Computed values

Calculations on Cu2InGaSe4 [Aem2] with DFT-PBE yield an energy relative to the I-4 order of 28.40 meV/atom.
With PET-MAD-S 1.6 (machine-learned potential), we obtain for Ga$_2$S$_4$Zn [Ama2, orthorhombic] an energy relative to the I-4 order of 19.87 meV/atom.
With DFT (LDA), we obtain for Ge$_5$SiSn$_2$ [Aem2, orthorhombic] an energy relative to the I-4 order of 6.784 meV/atom.
With DFT (LDA), we obtain for Ag$_2$AlGaS$_4$ [Aem2, orthorhombic] (remark: doubtful: it includes the strain energy of another functional's geometry) an energy relative to the I-4 order of 59.96 meV/atom.
With revPBE, we obtain for CdIn$_2$Se$_4$ [Aem2, orthorhombic] (remark: doubtful: it includes the strain energy of another functional's geometry) an energy relative to the I-4 order of 11.45 meV/atom.
With DFT-PBEsol, we obtain for Ga$_2$Se$_4$Zn [Ama2, orthorhombic] an energy relative to the I-4 order of 16.40 meV/atom.
With PBEsol+D3(BJ), we obtain for AgCuIn$_2$Se$_4$ [Ama2, orthorhombic] (remark: doubtful: it includes the strain energy of another functional's geometry) an energy relative to the I-4 order of 38.88 meV/atom.
With r2SCAN0, we obtain for In$_2$Se$_4$Zn [Ama2, orthorhombic] (remark: doubtful: it includes the strain energy of another functional's geometry) an energy relative to the I-4 order of 12.82 meV/atom.
Calculations on Ag$_2$MgS$_4$Si [P1, triclinic] with optB88-vdW (remark: doubtful: it includes the strain energy of another functional's geometry) yield an energy relative to the I-4 order of 25.83 meV/atom.
With DFT (LDA), we obtain for InBiGaAlSb4 [Aem2] (remark: doubtful: it includes the strain energy of another functional's geometry) an energy relative to the I-4 order of -0.483 meV/atom.
With DFT (LDA), we obtain for CdSb$_4$Sn$_2$Zn [Aem2, orthorhombic] (remark: doubtful: it includes the strain energy of another functional's geometry) an energy relative to the I-4 order of 17.87 meV/atom.
Calculations on Au2ZnSnSe4 [Ama2] with DFT (LDA) (remark: doubtful: it includes the strain energy of another functional's geometry) yield an energy relative to the I-4 order of 47.31 meV/atom.
With B3LYP, we obtain for orthorhombic AlGaIn2N4 [Ama2] (remark: doubtful: it includes the strain energy of another functional's geometry) an energy relative to the I-4 order of 27.96 meV/atom.
With DFT-PBEsol, we obtain for Ag2CdSiSe4 [Ama2] an energy relative to the I-4 order of 7.145 meV/atom.
With MS2, we obtain for Ga$_2$LiNaTe$_4$ [P$\bar{4}$2$_1$m, tetragonal] (remark: doubtful: it includes the strain energy of another functional's geometry) an energy relative to the I-4 order of 124.3 meV/atom.
With revTPSS, we obtain for HgIn2Te4 [Fmm2] (remark: doubtful: it includes the strain energy of another functional's geometry) an energy relative to the I-4 order of 0.932 meV/atom.
With PET-OMat-S (machine-learned potential), we obtain for InGaAl2N4 [Ama2] an energy relative to the I-4 order of 3.284 meV/atom.
Calculations on Ag2InAlSe4 [Ama2] with PBE+D3(BJ) (remark: doubtful: it includes the strain energy of another functional's geometry) yield an energy relative to the I-4 order of 44.42 meV/atom.
Calculations on Ag2InGaTe4 [Fmm2] with SevenNet-l3i5 (machine-learned potential) yield an energy relative to the I-4 order of 5.509 meV/atom.
Calculations on CdS$_4$Sc$_2$ [P1, triclinic] with DFT-PBE (remark: doubtful: it includes the strain energy of another functional's geometry) yield an energy relative to the I-4 order of 11.70 meV/atom.
With MACE-MPA-0 (machine-learned potential), we obtain for SrCaZrTiO6 [P42/m] an energy relative to the I-4 order of 6.737 meV/atom.
With DFT-PBEsol, we obtain for BaSrZrTiO6 [P42/m] an energy relative to the I-4 order of -0.256 meV/atom.
Calculations on Ga$_2$HgS$_4$ [Fmm2, orthorhombic] with DFT (r2SCAN) yield an energy relative to the I-4 order of 17.93 meV/atom.
With DFT (LDA), we obtain for Ag$_2$Se$_4$SiZn [C2, monoclinic] (ordered variant in C2) (remark: doubtful: it includes the strain energy of another functional's geometry) an energy relative to the I-4 order of 89.42 meV/atom.
With DFT-PBE, we obtain for AsIn$_4$PSb$_2$ [Aem2, orthorhombic] (remark: doubtful: it includes the strain energy of another functional's geometry) an energy relative to the I-4 order of 0.850 meV/atom.
Calculations on CdSiTe$_4$Zn [Ama2, orthorhombic] with DFT-PBE (remark: doubtful: it includes the strain energy of another functional's geometry) yield an energy relative to the I-4 order of 7.655 meV/atom.
With DFT-PBE, we obtain for CdIn$_2$Te$_4$ [P1, triclinic] an energy relative to the I-4 order of 11.09 meV/atom.
Calculations on Ga$_2$Te$_4$Zn [Aem2, orthorhombic] with PBE+D3 yield an energy relative to the I-4 order of 11.41 meV/atom.
With PBEsol0, we obtain for Ag2CdGeSe4 [Fmm2] (remark: doubtful: it includes the strain energy of another functional's geometry) an energy relative to the I-4 order of 10.39 meV/atom.
With MACE-MPA-0 (machine-learned potential), we obtain for S$_4$WZr [P222$_1$, orthorhombic] an energy relative to the I-4 order of -6.335 meV/atom.
Calculations on BaO$_6$SnSrTi [P4/nmm, tetragonal] with rigid-ion Morse (force field) (remark: doubtful: the cells may differ in a second way, such as a distortion that only some of them made, so their differences needn't come from the stated change) yield an energy relative to the I-4 order of -4.159 meV/atom.
Calculations on CuAlSiSe4 [Aem2] with DFT (r2SCAN) (remark: doubtful: it includes the strain energy of another functional's geometry) yield an energy relative to the I-4 order of 118.5 meV/atom.